With DFT (r2SCAN), we obtain for F diffusion along the Σ11 (113)[1-10] symmetric tilt grain boundary in bcc W (remark: this method missed its lab check) a segregation energy referenced to the solute's lowest-energy site in bulk W (negative values favor segregation) of -3.56 eV.